orthorhombic Mg₂Au₈Ga intermetallic (space group Immm, #71) was studied in r²SCAN, where its 5d-projected local density of states at the Fermi level per eV per gold atom equals 0.062, its 4s-projected local density of states at the Fermi level per eV per gallium atom equals 0.10 and its 4p-projected local density of states at the Fermi level per eV per gallium atom equals 0.35.
Within r2SCAN+rVV10, triclinic TlCu₂OsCl₈ (thallium copper osmium chloride) (space group P1̄, #2) is found to have an electronic density of states N(EF) with SO coupling of 0.15 per eV per atom.
Within r²SCAN, rhombohedral Mg₆RhIn intermetallic (space group R3̄m, #166) is found to have an average Mg Bader charge of 1.39 e, an average Rh Bader charge of -5.25 e and an average In Bader charge of -3.08 e.
Within r²SCAN, Rb2AgCdF6 (space group I4/mmm) is found to have a mean Bader atomic volume of rubidium of 25.7 Å^3, a mean Bader atomic volume of silver of 14.7 Å^3, a mean Bader atomic volume of cadmium of 13.6 Å^3 and a mean Bader atomic volume of fluorine of 15.4 Å^3.